| Formula | System | Method | Remark | E_sub (no ZPE or thermal corrections) [kJ/mol] | ΔH_sub(298 K) estimated as ΔE_static − 2RT [kJ/mol] |
|---|---|---|---|---|---|
| solid Fe(C20H28) (C20H28 has SMILES CC(C)(C)C([c-]1cccc1)C([c-]1cccc1)C(C)(C)C) | molecular crystal, space group C2, 3 formula units per primitive cell, an ordered model of a disordered crystal | r2SCAN+rVV10//rev-vdW-DF2 | the same calculation in rev-vdW-DF2 missed its lab check on differences between like compounds | 117.8 | 112.9 |